According to r²SCAN, erbium cobalt antimonide (ErCoSb) in F-43m, no. 216 has a ΔEf of -0.62 eV per atom.
According to r²SCAN+rVV10, SrBe2B in Cmmm has a ΔEf of 0.15 eV per atom.
According to HSEsol, magnesium silver phosphide (MgAgP) in F-43m, no. 216 has a ΔEf of -0.41 eV per atom.
According to r²SCAN, strontium nickel hydride (SrNiH3) in Pm-3m, no. 221 has a ΔEf of -0.46 eV per atom.
At the r²SCAN level, TlBO2 in P4_1, no. 76 shows a ΔEf of -1.97 eV per atom.
According to HSEsol, magnesium zinc arsenide (MgZn2As2) in P-3m1, no. 164 has a ΔEf of -0.44 eV per atom.
At the r²SCAN+rVV10 level, TaHg4Bi2O3F7 in Pc, no. 7 shows a ΔEf of -2.05 eV per atom.
At the rev-vdW-DF2 level, lanthanum carbide (LaC2) in Immm, no. 71 shows a ΔEf of -0.28 eV per atom. Measurements on LaC2 (I4/mmm) find a formation enthalpy of -17 kcal/mol (298 K).
According to r²SCAN, antifluorite Ca2Ge has a ΔEf of -0.72 eV per atom.
At the r²SCAN level, beryllium palladium selenide (Be2PdSe3) in P4_2/mmc, no. 131 shows a ΔEf of -0.73 eV per atom.
According to r²SCAN, Ga3Ca2Si3O12F in P2_1/m, no. 11 has a ΔEf of -2.84 eV per atom.
At the r²SCAN level, the Na-Cd-In compound Na5Cd12In12 in I-43m, no. 217 shows a ΔEf of -0.11 eV per atom.
According to r²SCAN, zinc cobalt telluride (ZnCo3Te4) in P-43m, no. 215 has a ΔEf of -0.13 eV per atom.
According to r²SCAN, CmO2 in Fm-3m, no. 225 has a ΔEf of -3.03 eV per atom.
According to r²SCAN, Ba6Gd2Te3O18 in P-3 has a ΔEf of -2.60 eV per atom.
According to r²SCAN, defect pyrochlore TaTlO3 has a ΔEf of -2.48 eV per atom.